According to r²SCAN+rVV10, a free-standing (101) film of 8 cation layers cut from polar orthorhombic (Pca21) HfO2 (polar axis c, with 2 × (F⁻ added on the positive face and O replaced by F on the negative face) per 36 Å² cell) (remark: not checked against measurements; it may have no barrier to the lower form; only metastable) has a mean bond length of F bound to 1 cation (at the polarization's positive face) of 1.91 Å and a mean Bader charge of F bound to 1 cation (at the polarization's positive face) of -0.70 e.